When a surface Ir atom (bonded to 9 Ir, and to Ta of the adsorbate; 0.1 Å above the adsorbate-free surface's top heavy atom) beside intact adsorbed Ta(NMe2)5 on pristine iridium (111) substrate (surface coverage 0.98 nm⁻²) is calculated with PBEsol ΔSCF on r2SCAN+rVV10 geometries (remark: its lab check passed, but had no case like this; partly dissociated, with a bond stretched by over 18%), the BE(Ir 4f7/2) relative to the Fermi edge with single-line experimental calibration is 60.33 eV and the ΔBE(Ir 4f7/2) vs. the substrate peak is -0.48 eV.